{"formula": "NbMo2SSe5", "case": "sheet", "xc": "GGA-PBEsol", "electronic density of states near the Fermi level (within about 0.4 eV) [states/eV per atom]": 0.407}
{"formula": "ZrPdIn2", "sg": "P4/mmm, No. 123", "xc": "GAM", "electronic density of states near the Fermi level (within about 0.4 eV) [states/eV per atom]": 0.469}
{"formula": "(001) lacunar spinel V4GeSe8 surface", "case": "10.0 Å film", "xc": "HISS", "maximum local spin moment [μ_B]": 2.073}
{"formula": "24R-silicon carbide", "case": "Li_Si (site 4 of 8), 12.5% Li", "xc": "GGA-PBEsol", "remark": "doubtful", "net spin magnetisation per cell [μ_B]": 0.500, "maximum local spin moment [μ_B]": 0.256}
{"formula": "Sr2MnO3F", "sg": "P4/nmm, No. 129", "case": "K_Sr (next to 5 F and 4 O), 25% K", "xc": "r²SCAN", "remark": "not the ground state", "electronic density of states near the Fermi level (within about 0.4 eV) [states/eV per atom]": 0.116, "spin polarization near the Fermi level [%]": 99.91, "net spin magnetisation per cell [μ_B]": 7, "maximum local spin moment [μ_B]": 3.165}
{"formula": "NbSe2IBr", "sg": "P-1, No. 2", "case": "2D sheet, 4 layers", "xc": "rVV10", "remark": "doubtful", "hole effective mass m_h* harmonically averaged over directions [m₀]": 2.043}
{"formula": "ordered Hf0.5Ti0.5Zn", "sg": "Fm-3m, No. 225", "case": "Hg_Zn, 1 in 16", "xc": "optB86b-vdW", "electronic density of states near the Fermi level (within about 0.4 eV) [states/eV per atom]": 0.672}
{"formula": "ordered Hg0.5Zn0.5Te", "sg": "I-42d, No. 122", "xc": "GGA-PBEsol", "volume [Å3/atom]": 31}